Compound & Symmetry & Case & Functional & Remark & Result \\
\hline
TaVRh6 & P4/mmm & - & TM & - & average DOS within approximately ±0.4 eV of the Fermi level 0.629 states/eV per atom \\
(100) BiIn$_3$Te$_4$ surface & I4/mmm, #139 & 15.6 Å thick film & LDA & - & average DOS within approximately ±0.2 eV of the Fermi level 0.580 states/eV per atom \\
(100) Cd$_3$BeTe$_4$ surface & I$\bar{4}$2m, #121 & 6.3 Å thick film & HSEsol & - & calculated band gap 1.17 eV \\
ZnCuNiSr & R3m, #160 & $\mathrm{Mn_{Ni}}$ center, 1 out of 8 & WC & doubtful: it includes the strain energy of another functional's geometry & ΔE$_{sub}$ 1.14 eV \\
MgLa2 & P4/mmm & (110) surface, 7.9 Å film & r2SCAN+SOC & doubtful: it includes the strain energy of another functional's geometry & γ$_{surf}$ 0.76 J/m^2 \\
AuLaBaTe$_3$ & Cmcm, #63 & $\mathrm{v_{Au}}^{0}$ center, supercell of 36 atoms & GGA-PBEsol & - & calculated maximum bandgap in the neighbourhood of the Fermi energy 0.793 eV; calculated occupied-unoccupied gap 0.000 eV \\
(110) ZnBr$_2$ surface & I$\bar{4}$2d, #122 & 6.1 Å thick film & HSE12 & - & EA 3.07 eV \\
(110) RhRuNbSc surface & F$\bar{4}$3m, #216 & 8.9 Å thick film & HSE & doubtful: it includes the strain energy of another functional's geometry & γ$_{surf}$ 1.74 J/m^2 \\
GaAl6P3As4 & C2/m & - & HSE & - & average DOS within approximately ±0.4 eV of the Fermi level 0.304 states/eV per atom \\
(11$\bar{2}$0) InCdAsS surface & R3m, #160 & 6.3 Å thick film & EV93 & - & ionization potential 5.05 eV \\
Mo$_3$TiSe$_2$Te$_6$ & P3m1, #156 & $\mathrm{v_{Te}}^{0}$ center (site 3 of 6), supercell size: 36 atoms, reference: pure elements & r2SCAN+rVV10 & - & formation energy E$_f$ 2.87 eV \\
GeSiCSn & Pm, #6 & $\mathrm{v_{Ge}}^{0}$ center (next to 1 Si and 3 Sn), supercell of 32 atoms & r2SCAN+SOC & - & average DOS within approximately ±0.4 eV of the Fermi level 0.130 states/eV per atom \\
monoclinic BaAgAsTe₃(1 1 0) & P2₁/m & 11.6 Å thick film & r²SCAN & - & γ$_{surf}$ 0.29 J/m^2 \\
InScMgS$_4$ & Imma, #74 & $\mathrm{Cl_{S}}$ center (next to 1 In, 1 Mg and 2 Sc), 1 out of 16 & BLYP & doubtful: it includes the strain energy of another functional's geometry & ΔE$_{sub}$ -0.24 eV \\
Bi6TeO12 & R-3 & - & HSE & - & calculated maximum bandgap in the neighbourhood of the Fermi energy 3.812 eV; calculated occupied-unoccupied gap 3.812 eV \\
Sn$_2$HfGeO$_8$ & Cm, #8 & $\mathrm{v_{O}}^{0}$ center (site 1 of 8), supercell size: 36 atoms, reference: pure elements & SevenNet-0 (machine-learned potential) & - & formation energy E$_f$ 4.39 eV \\
Cr$_2$SrP$_2$ & I4/mmm, #139 & $\mathrm{Zr_{Sr}}$ center, 1 out of 5 & r²SCAN & - & ΔE$_{sub}$ 2.21 eV \\
hexagonal delafossite CuScO$_2$ & - & $\mathrm{Sr_{Sc}}$ center, 1 out of 8 & r2SCAN+D3(BJ) & - & total magnetic moment per cell 1 μ_B; maximum site-projected spin moment 0.124 μ_B \\
NiV$_3$ & Pm$\bar{3}$n, #223 & - & PBEsol+DMFT & - & maximum long-time d-shell magnetic moment in the paramagnetic phase 0.303 μ_B; maximum equal-time d-shell moment 1.905 μ_B; quasiparticle mass enhancement 1.377 \\
La3Bi2Te & P-3m1 & (11-20) surface, 6.9 Å film & r²SCAN & - & calculated band gap 0.00 eV \\
ordered Hf$_{0.5}$Ti$_{0.5}$Ag & P4mm, #99 & $\mathrm{Mo_{Hf}}$ center, 1 out of 8 & GGA-PBEsol & - & ΔE$_{sub}$ 1.37 eV \\
LiCdBO3 & P-1 & (110) surface, 13.1 Å film & HSE & - & nearest-neighbor distance averaged over all atoms 1.584 Å; extent of the slab's atomic coordinates along the surface normal 11.85 Å; closest atom–atom distance 1.354 Å \\
PtAl4Si & R-3m & (10-10) surface, 7.3 Å film & HSE & - & average DOS within approximately ±0.2 eV of the Fermi level 0.310 states/eV per atom \\
(100) Mo$_4$W$_2$Nb surface & I4mm, #107 & 7.9 Å thick film & HSE & - & calculated band gap 0.00 eV \\
AlNb$_8$ & Fmmm, #69 & $\mathrm{Zr_{Nb}}$ center (next to 2 Al and 12 Nb), 3.12% Zr-doped & GGA-PBEsol & - & average DOS within approximately ±0.4 eV of the Fermi level 1.071 states/eV per atom \\
Pd6BBi2 & Fm-3m & (111) surface, 4.8 Å film & r²SCAN & - & vacuum work function 4.52 eV \\
(100) ordered In$_{0.2}$Ga$_{0.8}$P surface & I$\bar{4}$m2, #119 & 3.9 Å thick film & GGA-PBEsol & - & γ$_{surf}$ 0.67 J/m^2 \\
PdNbTa & P4/nmm, #129 & - & HSE & - & calculated band gap 0.00 eV \\
FeLaCa$_2$O$_6$ & R$\bar{3}$, #148 & $\mathrm{H_{i}}^{0}$ center, supercell of 40 atoms & HSE & not the ground state & calculated maximum bandgap in the neighbourhood of the Fermi energy 2.082 eV; calculated occupied-unoccupied gap 2.082 eV; total magnetic moment per cell 13 μ_B; maximum site-projected spin moment 3.354 μ_B \\
GeS$_2$ & P4$_2$/nmc, #137 & $\mathrm{Ru_{Ge}}$ center, 1 out of 8 & rev-vdW-DF2 & doubtful: the moment doesn't fit the electron count, so bands are partly filled on this k-mesh & calculated occupied-unoccupied gap 0.000 eV \\
Ca3YHf2As6 & C2/m & (010) surface, 5.9 Å film & HSE & - & calculated band gap 0.00 eV \\
(010) GaIrYLa surface & Amm2, #38 & 6.2 Å thick film & r2SCAN+SOC & - & vacuum work function 3.13 eV \\